Relaxed structures from a DFT study of the etch step (*O)2Si(OH)2 + H2O(g) → (*O)Si(OH)3 + *OH (H2O breaking the Si-O back bond, with a neighbouring group of the surface as the proton's relay; once the site has reacted with 1 H2O) on α-cristobalite SiO2(101) with 4.9 NH2 per nm²

They can include metastable forms, forms that only their symmetry keeps from distorting, and reference structures, such as a clean host or a free molecule. Many lattices were held, and may come from another functional. Learned potentials proposed many of the starting structures, and made any amorphous part.

A slab (27 H, 7 N, 59 O and 32 Si atoms), relaxed in r2SCAN+rVV10 with the first 40 atoms held:
125
Lattice="12.8567 0 0 -2.0524 12.6918 0 0 0 25" pbc="T T F"
H 7.08 2.814 6
H 3.353 5.987 6
H -0.375 9.16 6
H 8.755 12.333 6
H 1.73 0.184 6.474
H 10.859 3.357 6.474
H 7.132 6.53 6.474
H 3.405 9.703 6.474
O 5.86 1.102 7.332
O 2.133 4.275 7.332
O 11.262 7.448 7.332
O 7.535 10.621 7.332
Si 6.589 2.542 7.355
Si 2.862 5.715 7.355
Si -0.866 8.888 7.355
Si 8.264 12.061 7.355
Si 2.254 0.295 7.843
O 9.267 0.518 7.774
Si 11.383 3.467 7.843
O 5.539 3.691 7.774
Si 7.656 6.64 7.843
O 1.812 6.864 7.774
Si 3.929 9.813 7.843
O 10.941 10.037 7.774
O 0 2.816 7.898
O 9.129 5.989 7.898
O 5.402 9.162 7.898
O 1.675 12.335 7.898
Si 5.232 0.017 8.345
O 2.383 1.84 8.29
Si 1.505 3.19 8.345
O 11.512 5.013 8.29
Si 10.634 6.363 8.345
O 7.785 8.186 8.29
Si 6.907 9.536 8.345
O 4.058 11.358 8.29
O 7.806 2.577 8.414
O 4.078 5.75 8.414
O 0.351 8.923 8.414
O 9.481 12.096 8.414
Si 10.775 11.243 8.845
Si 9.102 1.718 8.851
O 10.408 2.674 8.863
Si 5.375 4.891 8.855
O 6.683 5.839 8.868
Si 1.651 8.069 8.852
O 2.956 9.018 8.869
O -0.767 12.185 8.869
O 5.353 0.632 9.839
O 1.496 3.796 9.838
O 10.651 6.98 9.834
O 6.984 10.145 9.827
O 8.877 1.122 10.32
O 5.121 4.34 10.353
O 1.43 7.566 10.379
O 10.552 10.691 10.35
O 5.631 8.368 11.246
Si 4.713 0.442 11.3
O -0.008 2.196 11.339
Si 0.839 3.576 11.291
Si 10.019 6.76 11.301
Si 6.305 9.849 11.259
O 1.869 11.694 11.262
O 9.233 5.351 11.359
O 3.596 1.603 11.496
O -0.122 4.83 11.62
O 9.015 7.981 11.62
O 5.125 10.9 11.557
H 5.456 11.779 11.829
Si 9.299 1.293 11.876
Si 5.661 4.448 11.877
Si 1.965 7.7 11.898
Si 11.032 10.909 11.871
O 7.147 3.85 11.959
O 3.441 7.094 12.036
O -0.316 10.313 12.032
O 10.777 0.629 12.057
O 9.504 2.857 12.261
Si 1.227 10.643 12.264
O -1.726 12.453 12.332
Si 12.277 1.122 12.419
O 2.034 3.551 12.383
Si 8.667 4.231 12.396
O 5.727 5.975 12.407
O 11.219 6.808 12.388
Si 4.997 7.415 12.387
O 2.027 9.264 12.4
O 7.467 9.927 12.383
O 5.716 0.472 12.539
O 8.196 0.525 12.729
Si 3.342 2.656 12.709
O 4.657 3.605 12.841
Si -0.339 5.931 12.793
Si 8.786 9.087 12.79
O 0.965 6.901 12.887
O 10.083 10.071 12.872
Si 6.84 0.489 13.785
H 0.783 12.455 13.779
N 5.246 8.178 13.896
H 5.236 9.193 13.92
N 1.269 11.528 13.868
N 12.464 1.808 13.972
H 12.357 2.82 14.039
N 8.892 4.849 13.971
N 2.988 1.792 14.139
H 8.681 5.83 14.136
N -0.599 5.17 14.295
N 8.572 8.328 14.302
H 2.202 11.86 14.255
O 5.37 11.744 14.431
O 7.207 1.974 14.454
H 11.279 5.055 14.548
H 2.116 2.022 14.601
H 7.6 8.228 14.58
H 0.789 11.011 14.604
H 11.942 1.375 14.723
H 8.532 4.268 14.718
H 4.8 7.796 14.718
H 3.748 1.533 14.762
O 5.352 0.316 14.927
H 6.438 2.363 14.878
H -0.033 5.422 15.09
H 9.145 8.624 15.077
H 4.746 11.381 15.061
H 5.643 0.305 15.845

A slab (27 H, 7 N, 59 O and 32 Si atoms), relaxed in r2SCAN+rVV10 with the first 40 atoms held:
125
Lattice="12.8567 0 0 -2.0524 12.6918 0 0 0 25" pbc="T T F"
H 7.08 2.814 6
H 3.353 5.987 6
H -0.375 9.16 6
H 8.755 12.333 6
H 1.73 0.184 6.474
H 10.859 3.357 6.474
H 7.132 6.53 6.474
H 3.405 9.703 6.474
O 5.86 1.102 7.332
O 2.133 4.275 7.332
O 11.262 7.448 7.332
O 7.535 10.621 7.332
Si 6.589 2.542 7.355
Si 2.862 5.715 7.355
Si -0.866 8.888 7.355
Si 8.264 12.061 7.355
Si 2.254 0.295 7.843
O 9.267 0.518 7.774
Si 11.383 3.467 7.843
O 5.539 3.691 7.774
Si 7.656 6.64 7.843
O 1.812 6.864 7.774
Si 3.929 9.813 7.843
O 10.941 10.037 7.774
O 0 2.816 7.898
O 9.129 5.989 7.898
O 5.402 9.162 7.898
O 1.675 12.335 7.898
Si 5.232 0.017 8.345
O 2.383 1.84 8.29
Si 1.505 3.19 8.345
O 11.512 5.013 8.29
Si 10.634 6.363 8.345
O 7.785 8.186 8.29
Si 6.907 9.536 8.345
O 4.058 11.358 8.29
O 7.806 2.577 8.414
O 4.078 5.75 8.414
O 0.351 8.923 8.414
O 9.481 12.096 8.414
Si 5.376 4.895 8.846
Si 1.649 8.068 8.846
Si 10.779 11.242 8.847
Si 9.103 1.719 8.852
O 10.408 2.676 8.865
O 6.686 5.839 8.87
O 2.956 9.014 8.871
O -0.769 12.19 8.868
O 5.357 0.645 9.83
O 1.496 3.784 9.846
O 10.65 6.971 9.839
O 6.968 10.147 9.829
O 8.889 1.139 10.332
O 5.113 4.35 10.344
O 1.403 7.529 10.354
O 10.594 10.675 10.353
O 5.653 8.341 11.246
Si 4.736 0.458 11.307
O -0.026 2.181 11.336
Si 0.838 3.55 11.297
Si 10.03 6.735 11.307
Si 6.309 9.83 11.268
O 1.922 11.686 11.258
O 9.266 5.309 11.364
O 3.543 1.573 11.456
O -0.115 4.805 11.639
O 9.01 7.939 11.641
O 5.104 10.841 11.603
H 5.373 11.751 11.831
Si 9.297 1.275 11.893
Si 5.655 4.454 11.858
Si 1.971 7.663 11.858
Si 11.073 10.89 11.878
O 7.137 3.841 11.951
O 3.446 7.038 11.951
O 10.773 0.627 12.09
O -0.264 10.338 12.078
O 2.066 9.224 12.334
Si 1.297 10.628 12.262
O -1.731 12.436 12.33
Si 12.286 1.103 12.427
O 9.452 2.827 12.351
O 2.025 3.499 12.403
Si 8.651 4.23 12.413
O 5.726 5.963 12.429
O 11.23 6.789 12.394
Si 4.978 7.394 12.367
O 7.49 9.923 12.373
O 5.72 0.607 12.535
O 8.177 0.474 12.712
Si 3.347 2.609 12.683
O 4.656 3.58 12.808
Si -0.325 5.918 12.803
Si 8.801 9.074 12.789
O 0.986 6.88 12.876
O 10.118 10.03 12.856
H 5.932 2.558 13.797
Si 6.95 0.567 13.861
N 5.148 8.171 13.88
H 4.932 9.163 13.892
N 1.556 11.415 13.878
H 1.224 12.409 13.904
N 12.53 1.78 13.978
N 8.815 4.892 13.975
H 12.379 2.783 14.071
H 8.644 5.89 14.086
H 2.618 11.498 14.087
N 3.12 1.737 14.155
N -0.583 5.179 14.314
N 8.561 8.344 14.312
O 4.14 11.788 14.337
O 6.493 2.071 14.413
H 2.181 1.842 14.532
H 11.301 5.087 14.593
H 7.592 8.31 14.611
H 1.112 10.917 14.646
H 12.074 1.307 14.748
H 8.363 4.379 14.723
H 4.746 7.722 14.692
H 3.82 1.881 14.874
H 0.01 5.41 15.096
H 9.169 8.598 15.075
O 8.009 0.347 15.214
H 4.575 11.56 15.17
H 8.162 1.177 15.668

A slab (27 H, 7 N, 59 O and 32 Si atoms), relaxed in r2SCAN+rVV10 with the first 40 atoms held:
125
Lattice="12.8567 0 0 -2.0524 12.6918 0 0 0 25" pbc="T T F"
H 7.08 2.814 6
H 3.353 5.987 6
H -0.375 9.16 6
H 8.755 12.333 6
H 1.73 0.184 6.474
H 10.859 3.357 6.474
H 7.132 6.53 6.474
H 3.405 9.703 6.474
O 5.86 1.102 7.332
O 2.133 4.275 7.332
O 11.262 7.448 7.332
O 7.535 10.621 7.332
Si 6.589 2.542 7.355
Si 2.862 5.715 7.355
Si -0.866 8.888 7.355
Si 8.264 12.061 7.355
Si 2.254 0.295 7.843
O 9.267 0.518 7.774
Si 11.383 3.467 7.843
O 5.539 3.691 7.774
Si 7.656 6.64 7.843
O 1.812 6.864 7.774
Si 3.929 9.813 7.843
O 10.941 10.037 7.774
O 0 2.816 7.898
O 9.129 5.989 7.898
O 5.402 9.162 7.898
O 1.675 12.335 7.898
Si 5.232 0.017 8.345
O 2.383 1.84 8.29
Si 1.505 3.19 8.345
O 11.512 5.013 8.29
Si 10.634 6.363 8.345
O 7.785 8.186 8.29
Si 6.907 9.536 8.345
O 4.058 11.358 8.29
O 7.806 2.577 8.414
O 4.078 5.75 8.414
O 0.351 8.923 8.414
O 9.481 12.096 8.414
Si 9.105 1.723 8.837
Si 1.649 8.064 8.847
O 10.409 2.677 8.869
Si 5.375 4.893 8.851
O 6.684 5.841 8.868
O 2.954 9.017 8.868
Si 10.779 11.238 8.852
O -0.775 12.194 8.865
O 1.55 3.856 9.811
O 10.658 6.986 9.833
O 6.936 10.144 9.842
O 5.274 0.62 9.851
O 8.892 1.137 10.321
O 5.162 4.315 10.346
O 1.43 7.475 10.335
O 10.579 10.667 10.351
Si 4.504 0.375 11.246
O 1.652 11.656 11.18
O 0.252 2.167 11.314
Si 0.964 3.617 11.288
Si 10.059 6.758 11.31
O 5.664 8.327 11.275
Si 6.296 9.82 11.291
O 9.288 5.334 11.357
O 3.479 1.607 11.493
O -0.094 4.786 11.638
O 9.034 7.96 11.652
O 5.09 10.813 11.69
O 11.018 0.686 11.84
Si 9.534 1.305 11.786
Si 2.01 7.643 11.834
O 7.224 3.778 11.928
Si 5.734 4.394 11.856
O 3.48 6.99 11.944
Si -1.737 10.827 11.868
H 5.276 11.748 11.864
O -0.294 10.121 12.033
O 2.122 9.205 12.248
O 9.606 2.85 12.278
Si 1.243 10.561 12.309
O -1.566 12.379 12.3
Si 12.509 1.079 12.351
O 2.161 3.675 12.376
Si 8.724 4.212 12.376
O 5.797 5.917 12.399
O 11.254 6.777 12.398
Si 5.009 7.331 12.372
O 7.474 9.926 12.412
O 5.553 0.333 12.508
Si 3.393 2.675 12.726
O 8.579 0.442 12.762
O 4.78 3.511 12.823
Si -0.288 5.913 12.797
Si 8.812 9.083 12.807
O 1.02 6.872 12.86
O 10.085 10.083 12.868
H 3.182 12.347 13.146
N 1.596 11.297 13.812
N -0.218 1.735 13.919
N 5.198 8.051 13.914
H 6.385 1.303 13.973
H -0.362 2.738 14.023
N 8.859 4.819 13.97
H 4.872 9.007 14.007
H 1.169 12.195 14.035
H 8.762 5.826 14.086
N 3.117 1.877 14.206
H 6.602 10.96 14.232
N -0.529 5.17 14.311
N 8.582 8.35 14.327
Si 8.344 0.441 14.379
H 2.143 1.815 14.492
H 11.364 5.085 14.614
H 7.613 8.218 14.6
H 1.652 10.718 14.638
H 12.165 1.244 14.667
O 7.021 1.324 14.709
H 8.306 4.352 14.68
H 4.888 7.516 14.715
O 6.167 11.579 14.835
H 3.724 2.077 14.988
H 9.735 2.058 15
H 0.081 5.404 15.079
H 9.146 8.65 15.108
O 9.616 1.115 15.156

A slab (27 H, 7 N, 59 O and 32 Si atoms), relaxed in r2SCAN+rVV10 with the first 40 atoms held:
125
Lattice="12.8567 0 0 -2.0524 12.6918 0 0 0 25" pbc="T T F"
H 7.08 2.814 6
H 3.353 5.987 6
H -0.375 9.16 6
H 8.755 12.333 6
H 1.73 0.184 6.474
H 10.859 3.357 6.474
H 7.132 6.53 6.474
H 3.405 9.703 6.474
O 5.86 1.102 7.332
O 2.133 4.275 7.332
O 11.262 7.448 7.332
O 7.535 10.621 7.332
Si 6.589 2.542 7.355
Si 2.862 5.715 7.355
Si -0.866 8.888 7.355
Si 8.264 12.061 7.355
Si 2.254 0.295 7.843
O 9.267 0.518 7.774
Si 11.383 3.467 7.843
O 5.539 3.691 7.774
Si 7.656 6.64 7.843
O 1.812 6.864 7.774
Si 3.929 9.813 7.843
O 10.941 10.037 7.774
O 0 2.816 7.898
O 9.129 5.989 7.898
O 5.402 9.162 7.898
O 1.675 12.335 7.898
Si 5.232 0.017 8.345
O 2.383 1.84 8.29
Si 1.505 3.19 8.345
O 11.512 5.013 8.29
Si 10.634 6.363 8.345
O 7.785 8.186 8.29
Si 6.907 9.536 8.345
O 4.058 11.358 8.29
O 7.806 2.577 8.414
O 4.078 5.75 8.414
O 0.351 8.923 8.414
O 9.481 12.096 8.414
Si 5.376 4.894 8.848
Si 9.101 1.717 8.856
O 10.407 2.668 8.87
O 6.682 5.844 8.868
Si 1.649 8.067 8.851
O 2.955 9.019 8.865
Si 10.782 11.239 8.856
O -0.771 12.195 8.864
O 5.288 0.66 9.82
O 1.524 3.835 9.821
O 10.657 7.006 9.822
O 6.978 10.157 9.825
O 5.154 4.328 10.347
O 8.864 1.134 10.354
O 1.437 7.517 10.354
O 10.617 10.686 10.366
H 5.343 11.917 11.001
Si 4.611 0.55 11.276
Si 0.888 3.667 11.29
O 9.169 5.466 11.344
Si 10.014 6.848 11.29
Si 6.302 9.95 11.276
O 0.065 2.274 11.352
O 5.55 8.519 11.358
O 1.837 11.803 11.388
O 3.533 1.737 11.486
O 5.173 11.095 11.476
O -0.101 4.909 11.585
O 9.036 8.096 11.584
Si 9.411 1.395 11.867
Si 5.689 4.506 11.858
Si 1.979 7.724 11.865
Si -1.727 10.925 11.887
O 10.868 0.727 12.024
O 7.165 3.868 12.02
O 3.442 7.061 12.014
O -0.241 10.328 12.103
O 9.562 2.972 12.193
O 5.785 6.048 12.321
O 2.112 9.286 12.268
O -1.654 12.493 12.274
O 5.784 0.776 12.35
Si 12.389 1.164 12.406
O 2.08 3.697 12.387
Si 8.69 4.325 12.385
O 11.2 6.843 12.388
Si 4.969 7.444 12.414
O 7.472 10.027 12.389
Si 1.311 10.683 12.43
Si 3.357 2.763 12.749
Si -0.332 5.992 12.778
Si 8.804 9.181 12.777
O 8.386 0.684 12.894
O 4.712 3.679 12.866
O 0.956 6.977 12.875
O 10.103 10.153 12.876
Si 6.891 0.68 13.516
N -0.245 1.811 13.966
H 6.276 2.75 13.983
N 8.921 4.923 13.961
N 5.2 8.082 13.981
N 1.658 11.311 13.993
H -0.4 2.81 14.092
H 8.741 5.912 14.125
H 5 9.066 14.123
H 1.365 12.28 14.139
N 3.095 1.918 14.192
N -0.575 5.207 14.269
N 8.573 8.384 14.267
H 3.687 11.704 14.326
H 2.115 1.818 14.444
O 6.73 2.032 14.449
O 4.586 12.074 14.447
H 7.6 8.282 14.544
H 11.312 5.107 14.551
H 8.592 4.365 14.738
H 12.244 1.301 14.758
H 4.863 7.548 14.771
H 1.365 10.752 14.785
H 3.686 2.007 15.016
H 0.023 5.427 15.05
H 9.148 8.651 15.052
H 5.715 1.812 15.949
O 4.976 1.778 16.586
H 5.043 0.903 16.977

A slab (27 H, 7 N, 59 O and 32 Si atoms), relaxed in r2SCAN+rVV10 with the first 40 atoms held:
125
Lattice="12.8567 0 0 -2.0524 12.6918 0 0 0 25" pbc="T T F"
H 7.08 2.814 6
H 3.353 5.987 6
H -0.375 9.16 6
H 8.755 12.333 6
H 1.73 0.184 6.474
H 10.859 3.357 6.474
H 7.132 6.53 6.474
H 3.405 9.703 6.474
O 5.86 1.102 7.332
O 2.133 4.275 7.332
O 11.262 7.448 7.332
O 7.535 10.621 7.332
Si 6.589 2.542 7.355
Si 2.862 5.715 7.355
Si -0.866 8.888 7.355
Si 8.264 12.061 7.355
Si 2.254 0.295 7.843
O 9.267 0.518 7.774
Si 11.383 3.467 7.843
O 5.539 3.691 7.774
Si 7.656 6.64 7.843
O 1.812 6.864 7.774
Si 3.929 9.813 7.843
O 10.941 10.037 7.774
O 0 2.816 7.898
O 9.129 5.989 7.898
O 5.402 9.162 7.898
O 1.675 12.335 7.898
Si 5.232 0.017 8.345
O 2.383 1.84 8.29
Si 1.505 3.19 8.345
O 11.512 5.013 8.29
Si 10.634 6.363 8.345
O 7.785 8.186 8.29
Si 6.907 9.536 8.345
O 4.058 11.358 8.29
O 7.806 2.577 8.414
O 4.078 5.75 8.414
O 0.351 8.923 8.414
O 9.481 12.096 8.414
Si 5.376 4.896 8.846
Si 9.104 1.718 8.851
O 10.408 2.671 8.869
O 6.683 5.844 8.868
Si 1.649 8.065 8.853
O 2.954 9.019 8.864
Si 10.779 11.237 8.852
O -0.772 12.192 8.866
O 5.257 0.63 9.845
O 1.534 3.856 9.809
O 10.676 7.019 9.814
O 6.994 10.159 9.822
O 8.886 1.13 10.348
O 5.16 4.33 10.349
O 1.445 7.489 10.348
O 10.579 10.672 10.35
H 5.417 11.945 11.042
Si 0.941 3.667 11.291
O 9.222 5.466 11.335
Si 10.055 6.852 11.288
Si 6.332 9.956 11.279
Si 4.692 0.482 11.352
O 0.186 2.242 11.364
O 5.569 8.531 11.353
O 5.221 11.114 11.493
O 1.969 11.724 11.52
O 3.575 1.632 11.641
O -0.095 4.858 11.619
O 9.065 8.085 11.597
Si 9.489 1.4 11.838
Si 5.746 4.521 11.842
Si 2.012 7.687 11.853
Si -1.709 10.882 11.852
O 10.95 0.736 11.956
O 7.217 3.873 11.963
O 3.481 7.026 11.979
O -0.232 10.241 11.97
O 9.629 2.979 12.155
O -1.593 12.444 12.247
O 2.18 3.749 12.333
O 5.844 6.061 12.307
O 2.139 9.241 12.258
O 5.906 0.758 12.369
Si 12.47 1.123 12.386
Si 8.738 4.316 12.359
O 11.252 6.85 12.374
Si 4.994 7.442 12.398
O 7.507 10.022 12.387
Si 1.274 10.603 12.458
Si 3.422 2.798 12.755
Si -0.302 5.973 12.786
Si 8.832 9.173 12.785
O 8.501 0.689 12.893
O 4.777 3.701 12.871
O 1.008 6.924 12.876
O 10.141 10.134 12.881
Si 7.021 0.708 13.541
N 8.951 4.893 13.947
N -0.173 1.736 13.961
H 6.243 2.718 14.021
N 5.196 8.083 13.967
N 1.197 11.179 14.049
H -0.332 2.728 14.117
H 8.755 5.876 14.122
H 4.964 9.062 14.099
H 2.292 1.568 14.321
N 3.165 2.101 14.309
N -0.553 5.208 14.29
N 8.59 8.386 14.278
O 6.821 2.068 14.445
H 11.324 5.047 14.512
H 2.02 11.522 14.526
O 4.829 12.107 14.505
H 7.618 8.303 14.56
H 12.333 1.198 14.742
H 8.6 4.317 14.702
H 0.579 10.724 14.705
H 4.851 7.547 14.752
H 3.071 2.808 15.034
H -0.062 5.573 15.094
H 9.174 8.643 15.06
H 4.088 12.238 15.131
H 4.228 0.954 15.317
O 4.791 0.471 15.973
H 5.469 1.128 16.177

A slab (27 H, 7 N, 59 O and 32 Si atoms), relaxed in r2SCAN+rVV10 with the first 40 atoms held:
125
Lattice="12.8567 0 0 -2.0524 12.6918 0 0 0 25" pbc="T T F"
H 7.08 2.814 6
H 3.353 5.987 6
H -0.375 9.16 6
H 8.755 12.333 6
H 1.73 0.184 6.474
H 10.859 3.357 6.474
H 7.132 6.53 6.474
H 3.405 9.703 6.474
O 5.86 1.102 7.332
O 2.133 4.275 7.332
O 11.262 7.448 7.332
O 7.535 10.621 7.332
Si 6.589 2.542 7.355
Si 2.862 5.715 7.355
Si -0.866 8.888 7.355
Si 8.264 12.061 7.355
Si 2.254 0.295 7.843
O 9.267 0.518 7.774
Si 11.383 3.467 7.843
O 5.539 3.691 7.774
Si 7.656 6.64 7.843
O 1.812 6.864 7.774
Si 3.929 9.813 7.843
O 10.941 10.037 7.774
O 0 2.816 7.898
O 9.129 5.989 7.898
O 5.402 9.162 7.898
O 1.675 12.335 7.898
Si 5.232 0.017 8.345
O 2.383 1.84 8.29
Si 1.505 3.19 8.345
O 11.512 5.013 8.29
Si 10.634 6.363 8.345
O 7.785 8.186 8.29
Si 6.907 9.536 8.345
O 4.058 11.358 8.29
O 7.806 2.577 8.414
O 4.078 5.75 8.414
O 0.351 8.923 8.414
O 9.481 12.096 8.414
Si 10.777 11.239 8.85
Si 9.101 1.718 8.853
O 10.408 2.668 8.868
Si 5.376 4.892 8.852
O 6.679 5.848 8.866
Si 1.649 8.069 8.857
O 2.958 9.019 8.865
O -0.77 12.188 8.867
O 5.294 0.625 9.84
O 1.53 3.833 9.821
O 10.667 7.015 9.817
O 6.989 10.148 9.829
O 8.873 1.129 10.35
O 5.167 4.314 10.344
O 1.447 7.554 10.376
O 10.544 10.692 10.35
H 5.342 11.873 11.033
Si 4.664 0.518 11.323
O 0.073 2.242 11.32
Si 0.886 3.64 11.283
O 9.148 5.499 11.328
Si 10.025 6.855 11.284
Si 6.353 9.905 11.284
O 5.595 8.487 11.392
O 3.561 1.683 11.533
O 5.206 11.041 11.507
O 1.919 11.757 11.467
O -0.11 4.875 11.582
O 9.063 8.114 11.586
Si 9.442 1.444 11.846
Si -1.735 10.909 11.846
Si 5.71 4.462 11.862
Si 1.983 7.726 11.896
O -0.25 10.281 11.921
O 10.876 0.724 12.016
O 7.191 3.83 11.987
O 3.459 7.086 12.019
O 9.642 3.028 12.1
Si 8.701 4.326 12.348
O 5.816 6.012 12.313
O -1.639 12.469 12.262
O 5.849 0.755 12.383
Si 12.403 1.144 12.39
O 2.065 3.648 12.39
O 11.212 6.828 12.381
Si 4.998 7.397 12.429
O 2.08 9.273 12.383
O 7.507 10.028 12.404
Si 1.242 10.662 12.441
Si 3.368 2.753 12.754
O 4.688 3.691 12.847
Si -0.33 5.961 12.773
Si 8.84 9.179 12.795
O 8.409 0.848 12.921
O 0.971 6.928 12.878
O 10.142 10.144 12.89
H 4.854 11.14 13.376
Si 6.951 0.566 13.559
N -0.226 1.797 13.949
N 8.923 4.898 13.939
N 5.238 7.976 14.022
N 1.245 11.333 14.023
H 0.916 12.302 14.034
H -0.391 2.796 14.067
H 8.734 5.885 14.104
O 4.816 11.733 14.142
N 3.097 1.95 14.227
N -0.584 5.175 14.263
N 8.595 8.383 14.279
H 4.848 8.876 14.273
H 2.134 1.924 14.545
H 11.297 5.06 14.524
H 7.625 8.293 14.563
H 12.245 1.291 14.735
H 8.531 4.339 14.687
H 0.73 10.812 14.724
O 6.702 1.587 14.79
H 5.043 7.317 14.766
H 3.756 2.016 14.988
H -0.012 5.422 15.055
H 9.192 8.603 15.062
H 6.033 1.217 15.403
H 2.486 12.151 15.352
O 2.888 12.593 16.129
H 3.666 12.044 16.284

A slab (27 H, 7 N, 59 O and 32 Si atoms), relaxed in r2SCAN+rVV10 with the first 40 atoms held:
125
Lattice="12.8567 0 0 -2.0524 12.6918 0 0 0 25" pbc="T T F"
H 7.08 2.814 6
H 3.353 5.987 6
H -0.375 9.16 6
H 8.755 12.333 6
H 1.73 0.184 6.474
H 10.859 3.357 6.474
H 7.132 6.53 6.474
H 3.405 9.703 6.474
O 5.86 1.102 7.332
O 2.133 4.275 7.332
O 11.262 7.448 7.332
O 7.535 10.621 7.332
Si 6.589 2.542 7.355
Si 2.862 5.715 7.355
Si -0.866 8.888 7.355
Si 8.264 12.061 7.355
Si 2.254 0.295 7.843
O 9.267 0.518 7.774
Si 11.383 3.467 7.843
O 5.539 3.691 7.774
Si 7.656 6.64 7.843
O 1.812 6.864 7.774
Si 3.929 9.813 7.843
O 10.941 10.037 7.774
O 0 2.816 7.898
O 9.129 5.989 7.898
O 5.402 9.162 7.898
O 1.675 12.335 7.898
Si 5.232 0.017 8.345
O 2.383 1.84 8.29
Si 1.505 3.19 8.345
O 11.512 5.013 8.29
Si 10.634 6.363 8.345
O 7.785 8.186 8.29
Si 6.907 9.536 8.345
O 4.058 11.358 8.29
O 7.806 2.577 8.414
O 4.078 5.75 8.414
O 0.351 8.923 8.414
O 9.481 12.096 8.414
Si 9.104 1.718 8.85
Si 5.376 4.895 8.848
Si 10.774 11.239 8.847
O 10.408 2.672 8.869
O 6.683 5.843 8.868
Si 1.649 8.067 8.856
O 2.956 9.018 8.866
O -0.77 12.186 8.868
O 5.304 0.61 9.848
O 1.54 3.829 9.824
O 10.669 7.011 9.819
O 6.994 10.152 9.825
O 8.884 1.13 10.343
O 10.522 10.686 10.342
O 5.156 4.333 10.35
O 1.441 7.532 10.368
H 5.37 11.912 11.097
Si 4.673 0.467 11.327
O 0.127 2.21 11.333
Si 0.918 3.619 11.293
O 9.186 5.457 11.327
Si 10.035 6.834 11.287
O 5.588 8.485 11.34
Si 6.322 9.928 11.274
O 1.881 11.727 11.441
O 3.592 1.659 11.537
O 5.178 11.051 11.487
O -0.094 4.834 11.613
O 9.054 8.073 11.598
Si 9.45 1.4 11.846
Si 11.096 10.879 11.838
Si 5.714 4.494 11.856
Si 1.977 7.706 11.886
O -0.286 10.222 11.9
O 10.902 0.715 12
O 7.192 3.857 11.989
O 3.454 7.072 12.016
O 9.616 2.98 12.154
O 5.789 6.03 12.345
O -1.63 12.431 12.273
O 5.824 0.637 12.43
Si 12.427 1.116 12.392
O 2.115 3.637 12.388
Si 8.716 4.31 12.363
O 11.227 6.809 12.378
Si 4.986 7.437 12.411
O 2.059 9.254 12.362
O 7.487 10.004 12.393
Si 1.202 10.627 12.404
Si 3.403 2.725 12.752
Si -0.322 5.939 12.785
Si 8.811 9.155 12.789
O 8.422 0.723 12.873
O 4.749 3.648 12.861
O 0.979 6.904 12.881
O 10.116 10.121 12.884
Si 6.969 0.65 13.587
N 8.936 4.894 13.948
N -0.205 1.765 13.955
H 6.202 2.674 14.014
N 5.21 8.111 13.965
N 1.134 11.285 14
H 1.085 12.309 14.01
H -0.372 2.764 14.073
H 8.737 5.878 14.117
H 5.046 9.108 14.063
N 3.161 1.923 14.233
N -0.58 5.168 14.283
N 8.578 8.366 14.282
O 6.688 1.987 14.491
H 11.298 5.051 14.533
H 0.342 10.946 14.538
O 4.961 12.034 14.515
H 2.202 1.886 14.564
H 7.607 8.275 14.565
H 12.247 1.261 14.733
H 8.578 4.324 14.705
H 4.821 7.621 14.76
H 3.829 2.01 14.985
H -0.027 5.449 15.078
H 9.162 8.624 15.062
H 4.24 11.848 15.159
H 2.32 11.154 15.317
O 2.931 11.28 16.092
H 3.115 10.396 16.421
